Computed values

hydroxylated (001) surface of monoclinic ZrO₂ with 7.5 bridging OH groups per nm², Cl atom (in CH3AlCl; bonded to Al, and to Zr of the surface; accepting an H bond from O) of the adsorbed product of the step O-H* + AlMe2Cl → O-AlMeCl* + CH4, adsorbed at a surface density of 0.93 × 10¹⁴ per cm²
functional: HSE06 ΔSCF on r²SCAN+rVV10 geometries
remark: not checked against measurements; the product may have lower forms
Cl 2p3/2 CLS relative to Cl bonded to Al in gas-phase dimethylaluminium chloride: -1.91 eV

O(2×1)/W(110) with threefold-hollow adsorption at θ_O = 0.5, Cl atom (in Cl3Hf; bonded to Hf, and to W of the surface) of the adsorbed product of the step HfCl4 → HfCl3* + Cl*, adsorbed at a surface density of 0.88 × 10¹⁴ per cm²
functional: PBEsol ΔSCF on r²SCAN+rVV10 geometries
remark: not checked against measurements; the product may have lower forms
ΔBE(Cl 2p3/2) vs. Cl bonded to Hf in HfCl₄(g) (adsorbate-free surface work function Φ added): -1.70 eV

α-quartz SiO₂(101̄0) surface with vicinal silanols at 7.6 per square nanometre, Cl atom (bonded to Hf; 4.6 Å above the adsorbate-free surface's top heavy atom) of intact adsorbed HfCl4, adsorbed at a surface density of 0.76 × 10¹⁴ per cm²
functional: r²SCAN ΔSCF on r²SCAN+rVV10 geometries
remark: not checked against measurements
Cl 2p3/2 binding energy shift relative to Cl bonded to Hf in gas-phase HfCl₄: -1.60 eV
ΔBE_initial(Cl 2p3/2) vs. Cl bonded to Hf in HfCl₄(g): -0.90 eV
final-state contribution to the Cl 2p3/2 core-level shift relative to Cl bonded to Hf in gas-phase HfCl₄: -0.70 eV

clean Cu(100) surface, Cl atom (in ClH2Si; bonded to Si, and to Cu of the surface) of reacted SiH2Cl2 (split into ClH2Si (on Cu) and Cl (on Cu)), adsorbed at a surface density of 0.99 × 10¹⁴ per cm²
functional: PBEsol ΔSCF on r²SCAN+rVV10 geometries
remark: not checked against measurements; other products may be lower
ΔBE(Cl 2p3/2) vs. Cl bonded to Si in SiH₂Cl₂(g) (adsorbate-free surface work function Φ added): -2.57 eV